Calculated properties

| crystal | symmetry | theory | result |
|---|---|---|---|
| chalcopyrite magnesium silicon arsenide | I-42d | TM | ΔE_f -0.30 eV atom⁻¹ |
| HfZrS3Te | P3m1 | optB88-vdW | volume per atom 24.6 Å³/atom |